Simulation summary

formula & symmetry & case & method & result & experiment \\
\hline
O9Pb3SnTi2 & P4mm & - & HISS & conduction-band effective mass 0.51 mₑ & - \\
CrHfMo3Zr & R3m & - & r2SCAN-L & theoretical band gap 0.00 eV & - \\
1T-HfSe2 & P-3m1 & -1.2% biaxial strain in the (0001) plane & LDA (VWN) & theoretical band gap 0.18 eV & unstrained HfSe2 (P-3m1): band gap 1.1 eV \\
CdCu3O4 & R3m & - & HSE06 & density of states within about 0.2 eV of the Fermi energy 0.631 states/eV per atom & - \\
HfMoS3Te & P3m1 & at 1 GPa & r2SCAN+D3(BJ) & lattice parameter along the a axis 3.350 angstrom; cell parameter along the c axis 12.81 angstrom; D_calc 6.643 g/cm³; mean nearest-neighbor separation 2.528 angstrom; distance from sulfur to the closest atom in its first coordination shell 2.445 angstrom; longest S–neighbour distance in the first coordination sphere 2.463 angstrom & - \\
B2BaRh3 & P6/mmm & - & SevenNet-0 (machine-learned potential) & VRH shear modulus G 54.17 GPa; Hill-averaged Young's modulus 145.5 GPa; elastic modulus C11 215.4 GPa; elastic modulus C12 110.2 GPa; elastic modulus C13 124.0 GPa; elastic modulus C33 254.7 GPa & - \\
Pb3SnS4 & R-3m & +2.4% biaxial strain in the (0001) plane & HISS & theoretical band gap 0.42 eV & - \\
C4Si3Ti & Amm2 & -2% biaxial strain in the (001) plane & r²SCAN & elastic strain energy 10.41 meV/atom; average in-plane stress (tensile positive) -7.638 GPa & - \\
CaLiS3Y & C2/m & - & r²SCAN & lattice parameter along the a axis 16.79 angstrom; unit cell dimension b 3.867 angstrom; cell parameter along the c axis 8.095 angstrom; D_calc 3.027 g/cm³; mean nearest-neighbor separation 2.644 angstrom; β (conventional cell) 104.3 deg & - \\
In2N7Sc4Y & R3m & - & r²SCAN & D_calc 5.803 g/cm³; mean nearest-neighbor separation 2.283 angstrom; lattice parameter along the a axis 3.269 angstrom; cell parameter along the c axis 55.32 angstrom; mean distance d_avg of the 6 nearest atoms from the Y site 2.366 angstrom & - \\
CoNi2P6Si3 & C2 & - & PBEsol+DMFT & theoretical band gap 0.00 eV & - \\
Cd3ZnS3Te & Pm & - & SevenNet-0 (machine-learned potential) & atomic volume 26.9 Å³/atom & - \\
F6HfLiRb & P312 & - & PBEsol+U & atomic volume 17.1 Å³/atom & - \\
Hg4SSe3 & Cm & - & r²SCAN & D_calc 7.767 g/cm³; mean nearest-neighbor separation 2.618 angstrom; lattice parameter along the a axis 14.36 angstrom; unit cell dimension b 4.325 angstrom; cell parameter along the c axis 7.492 angstrom; β (conventional cell) 100.0 deg & - \\
MgO4Ru & Pnc2 & -0.8% biaxial strain in the (001) plane & PBEsol & lowest optical-branch frequency at the BZ center (negative for an imaginary mode) 161.0 1/cm & - \\
Sc3Ir2Ag & P4/mmm & - & r²SCAN & theoretical band gap 0.00 eV & - \\